DFT results

Crystal	Space group	Case	Theory	Density of states within about 0.2 eV of the Fermi level [states/eV per atom]	Mean Fermi velocity [10⁵ m/s]	Energy relative to the unstrained cell [meV/atom]	Shear stress [GPa]
indium telluride In₂Te	Fmm2	+1.8% shear strain between [100] and [010]	DFT-LDA	0.363	7.740	0.849	0.520